Q: What does HSE06 give for a Ge_2Si≡Ge• centre near the interface of SiO$_2$ on relaxed Si$_{0.25}$Ge$_{0.75}$(001) (0.5 Å into the Si0.25Ge0.75 from interface 2, total charge +1, reaction: Ge-H + H in a bond of the channel → bare Ge + H2) (remark: one path at one site in one model; this method missed its lab check)?
A: The relative IS energy (reference: neutral dangling bond alone + H$_2$ gas + hole at E$_v$ of Si$_{0.25}$Ge$_{0.75}$) is -0.20 eV, the energy of the transition structure minus the summed energies of a lone neutral dangling bond, a gas-phase H$_2$ molecule and a hole at the Si$_{0.25}$Ge$_{0.75}$ VB maximum is 1.22 eV and the final-state energy E$_{FS}$ measured from the separated neutral dangling bond, gas-phase H$_2$ and hole at the top of the Si$_{0.25}$Ge$_{0.75}$ valence band is 0.49 eV.

Q: What does CCSD(T)//ωB97X-D3(BJ) give for the gas-phase dissociation Si(NH2)(OMe)2 → Si(NH2)(OMe) + OCH3 (remark: not checked against measurements)?
A: The BDE at 0 K is 2.81 eV.

Q: What does rev-vdW-DF2 give for Ti(CH$_3$)* + H* → Ti* + CH$_4$* on TiN(100) (mixed N/Ti termination) (remark: this method puts whole depositions too far uphill)?
A: The surface reaction energy ΔE, each adsorbate in its own cell is -0.13 eV.

Task: estimate the RPBE on rescaled r2SCAN geometries result for interstitial H in Nb (Im-3m) (most stable site, H next to 4 Nb, H taken from H2 gas).
Answer: solution energy E$_{sol}$ excluding zero-point energy -0.27 eV and energy of solution corrected for zero-point vibrations using r2SCAN frequencies -0.17 eV

Q: What does HSE06 ΔSCF on r2SCAN geometries give for a boron atom occupying a beryllium lattice site (BBe) in wurtzite beryllia (charge +1, atom: Be with 4 O at 1.63 to 1.72 Å, 2.7 Å from the defect) (remark: such values missed their lab check, which had only other elements)?
A: The Be 1s core-electron binding energy shift (ΔCEBE) relative to the pristine lattice is 0.82 eV.

Q: What does r2SCAN+rVV10 give for the reaction W(CO)6 → W(CO)5* + CO on amorphous Al2O3 with 7.2 OH per nm² (1.11 nm² cell) (remark: one patch of a glass that a learned potential made; other bonds change too; the slab has a lower form)?
A: The Bader net atomic charge of the reacting O at the saddle point is -1.40 e, the Bader net atomic charge of the reacting W at the saddle point is 1.68 e and the Bader net atomic charge of the reacting C at the saddle point is 1.06 e.

Q: What does LC-ωPBE give for a gallium dangling bond back-bonded to three arsenic atoms near the interface of HfO$_2$ with the (110) surface of GaAs (1.0 Å into the GaAs from interface 2, the lower (110) face of GaAs against HfO2, total charge 0, reaction: Ga• + HF → Ga-F + H) (remark: one path at one site in one model; the released atom ends up bonded, not free; not checked against measurements)?
A: The reaction energy is -1.24 eV.

Task: estimate the LDA result for Ga-doped monoclinic Hf$_{0.5}$Zr$_{0.5}$O$_2$ (P21/c) with Ga on 6.25% of cation sites and charge-compensating vacancies on 1.56% of O sites (coherent with the (111) plane of the polar phase at +2% biaxial strain, in its own most stable orientation, one SQS supercell (Hf$_{15}$Zr$_{15}$Ga$_2$O$_{63}$)) (remark: not checked against measurements).
Answer: min(a$_{pc}$, b$_{pc}$, c$_{pc}$) 4.903 Å, middle pseudocubic lattice parameter 5.064 Å and max(a$_{pc}$, b$_{pc}$, c$_{pc}$) 5.245 Å

Task: estimate the ωB97X-D3(BJ) result for the gas-phase reaction between WCl$_5$ and SiCl$_3$ yielding WCl$_4$ and SiCl$_4$ by abstraction.
Answer: W Hirshfeld charge (first product) 0.48 e, length of the newly formed Si–Cl bond in the second product 2.02 Å, Si-Cl Mayer BO (bond formed, product 2) 1.25 and q(Si) (Hirshfeld, second product) 0.34 e

Task: estimate the scalar-relativistic LDA result for the nickel–gallium neutral-atom pair in isolation (lowest-lying state found, measured from the free-atom dissociation limit) (remark: not checked against measurements).
Answer: potential energy of interaction with the atoms 1.2 Å apart 31.43 eV, potential energy of interaction with the atoms 1.3 Å apart 17.70 eV, potential energy of interaction with the atoms 1.4 Å apart 9.280 eV, potential energy of interaction with the atoms 1.5 Å apart 4.058 eV, potential energy of interaction with the atoms 1.6 Å apart 0.824 eV and potential energy of interaction with the atoms 1.8 Å apart -2.305 eV

Q: What does HSE06 on r2SCAN+rVV10 geometries give for antipolar orthorhombic (Pbca) ZrO2 with Sr on 3.12% of the cation sites and compensating vacancies on 1.56% of the O sites (stress-free, one quasi-random Zr31SrO63 cell) (remark: not checked against measurements)?
A: The highest occupied level relative to that of the polar Pca2_1 phase, aligned at the anions is -0.11 eV and the conduction band edge relative to that of the polar Pca21 phase, with levels aligned at the anions is 0.19 eV.

Task: estimate the ωB97X-D3(BJ) result for gas-phase ligand exchange between Al(CH$_3$)$_2$Cl and Al(C$_2$H$_5$)$_3$ to form Al(C$_2$H$_5$)(CH$_3$)Cl and Al(C$_2$H$_5$)$_2$(CH$_3$).
Answer: Δ$_r$S(298 K, 1 bar) 11.7 J/(mol K) and ΔZPE of reaction 0.5 kJ mol⁻¹